Calculated properties

At the DFT (PBEsol) level, NaLiSe [P4/nmm] shows an electron effective mass of 0.23 m0.
At the DFT (PBEsol) level, CuBS2 [P21] shows an electron effective mass of 0.74 m0.
At the DFT (PBEsol) level, LaAs2O4Br [P4/mmm] shows an electron effective mass of 0.17 m0.
According to r2SCAN meta-GGA, Mg4As2O [I4/mmm] has an electron effective mass of 0.29 m0.
At the r2SCAN meta-GGA level, Cu2HgGeS3Te [Cm] (remark: doubtful: the gap is so narrow that the bands may be inverted) shows an electron effective mass of 0.07 m0.
According to optPBE-vdW, KAuICl [R3m] (remark: doubtful: it relaxed to a cell whose proportions differ from the given one's by over 8%) has an electron effective mass of 0.54 m0.
According to r2SCAN meta-GGA, Pb2HfZrO6 [R3] has an electron effective mass of 0.94 m0.
According to AM05, Na4H2O2BrCl [Pm] has an electron effective mass of 0.39 m0.
According to DFT (PBEsol), MgZrIrAl [F-43m] has an electron effective mass of 1.21 m0.
According to r2SCAN meta-GGA, RbK4AuSb2 [R-3m] has an electron effective mass of 0.23 m0.
At the r2SCAN meta-GGA level, LiTiPtTl [F-43m] shows an electron effective mass of 3.03 m0.
According to HISS, Ta3Mn3Ir3Al2Tl [Imm2] (remark: doubtful) has an electron effective mass of 0.33 m0.
According to DFT-LDA, Na2ThBr3Cl3 [P31m] (remark: doubtful) has an electron effective mass of 5.23 m0.
At the HSE06 hybrid DFT level, K5H4Cl [Immm] shows an electron effective mass of 0.60 m0.
According to r²SCAN+D3(BJ), B4PAsSb2 [I-42m] has an electron effective mass of 0.31 m0.
At the DFT-LDA level, BaCaScTaO6 [F-43m] shows an electron effective mass of 0.53 m0.